Calculated properties

Crystal, Theory, Remark, Effective work function (EWF) [eV]
crystalline AlTi on amorphous ZrO2 with 4.5 O/nm² between them, DFT-r2SCAN, a learned potential made the glass; this method failed its lab check, 3.784